[GGA-PBE] Ir2Ni in P-3m1, (0001) surface plane, slab thickness = 6.4 Å: density of states N(E) averaged over approximately E_F ± 0.2 eV = 1.570 states/eV per atom, spin polarization near E_F = 24.33 %, max. atomic spin moment m_s = 0.766 Bohr magnetons
[GGA-PBE] TiTaSi4 in Amm2, (010) surface plane, slab thickness = 3.5 Å: density of states N(E) averaged over approximately E_F ± 0.2 eV = 0.957 states/eV per atom
[GGA-PBEsol] Ru2Si in Pnma, (001) surface plane, slab thickness = 3.7 Å: density of states N(E) averaged over approximately E_F ± 0.2 eV = 0.845 states/eV per atom
[GGA-PBE] alpha-Sr2VO4: density of states N(E) averaged over approximately E_F ± 0.2 eV = 0.334 states/eV per atom, spin polarization near E_F = 83.19 %, max. atomic spin moment m_s = 0.622 Bohr magnetons
[RPBE] Mn3Sn in P63/mmc, (0001) surface plane, slab thickness = 8.5 Å: density of states N(E) averaged over approximately E_F ± 0.2 eV = 0.984 states/eV per atom, spin polarization near E_F = -4.28 %, max. atomic spin moment m_s = 3.039 Bohr magnetons
[r²SCAN] W3Mo in R-3m, (0001) surface, 4.6 Å film (remark: doubtful): density of states N(E) averaged over approximately E_F ± 0.2 eV = 0.592 states/eV per atom
[DFT-LDA] NiSi, (001) thin film, with a thickness of about 8 Å: density of states N(E) averaged over approximately E_F ± 0.2 eV = 0.531 states/eV per atom
[DFT-LDA] NbWS2Se2 in Pm: density of states N(E) averaged over approximately E_F ± 0.2 eV = 0.411 states/eV per atom
[DFT-LDA] Ru2IrNi2Al5 in P4mm, (110) surface, 8.4 Å film: density of states N(E) averaged over approximately E_F ± 0.2 eV = 0.618 states/eV per atom
[DFT-LDA] Ta2NbN3 in Ima2, (010) surface plane, slab thickness = 4.5 Å: density of states N(E) averaged over approximately E_F ± 0.2 eV = 0.879 states/eV per atom
[PBEsol+D3(BJ)] hcp Cu, (10-11) surface plane, slab thickness = 9.8 Å: density of states N(E) averaged over approximately E_F ± 0.2 eV = 0.352 states/eV per atom
[GGA-PBEsol] AgAl in R-3m, (11-20) surface plane, slab thickness = 8.9 Å (remark: doubtful): density of states N(E) averaged over approximately E_F ± 0.2 eV = 0.402 states/eV per atom
[r²SCAN] CoAgCu in P3m1, (11-20) surface, 4.0 Å film (remark: not the ground state): density of states N(E) averaged over approximately E_F ± 0.2 eV = 0.451 states/eV per atom, spin polarization near E_F = -44.63 %, max. atomic spin moment m_s = 2.083 Bohr magnetons
[RPBE] IrCoAl2 in Fm-3m, (110) surface, 8.3 Å film: density of states N(E) averaged over approximately E_F ± 0.2 eV = 0.608 states/eV per atom
[r²SCAN] TiNbC2 in R-3m: density of states N(E) averaged over approximately E_F ± 0.2 eV = 0.299 states/eV per atom, mean carrier speed at the Fermi energy = 6.575 10⁵ m/s
[GGA-PBE] Ni, (001) surface plane, slab thickness = 5.2 Å: density of states N(E) averaged over approximately E_F ± 0.2 eV = 1.599 states/eV per atom, spin polarization near E_F = -77.61 %, max. atomic spin moment m_s = 0.741 Bohr magnetons
[r²SCAN] TiVSi4 in F222, (110) surface plane, slab thickness = 8.1 Å: density of states N(E) averaged over approximately E_F ± 0.2 eV = 0.606 states/eV per atom
[GGA-PBE] Fe2CoPd in P4/mmm: density of states N(E) averaged over approximately E_F ± 0.2 eV = 0.745 states/eV per atom, mean carrier speed at the Fermi energy = 3.317 10⁵ m/s, spin polarization near E_F = -61.76 %, max. atomic spin moment m_s = 2.820 Bohr magnetons
[DFT-LDA] TaRu in R-3m, (11-20) surface plane, slab thickness = 5.8 Å: density of states N(E) averaged over approximately E_F ± 0.2 eV = 1.216 states/eV per atom
[LDA+U] MoO2 in Fd-3m, (001) surface, 4.1 Å film: density of states N(E) averaged over approximately E_F ± 0.2 eV = 0.235 states/eV per atom
[RPBE] CoAl, (110) thin film, ≈8 Å thick, Al → Fe substitution at the outermost Al sites: density of states N(E) averaged over approximately E_F ± 0.2 eV = 0.846 states/eV per atom, spin polarization near E_F = -37.81 %, max. atomic spin moment m_s = 2.801 Bohr magnetons
[GGA-PBEsol] body-centered cubic V, (110) surface plane, slab thickness = 12.7 Å: density of states N(E) averaged over approximately E_F ± 0.2 eV = 1.692 states/eV per atom
[GGA-PBE] In in R-3m: density of states N(E) averaged over approximately E_F ± 0.2 eV = 0.504 states/eV per atom, mean carrier speed at the Fermi energy = 11.72 10⁵ m/s
[r²SCAN] LaNi2Ge2 in I4/mmm, (100) surface, 6.2 Å film: density of states N(E) averaged over approximately E_F ± 0.2 eV = 0.645 states/eV per atom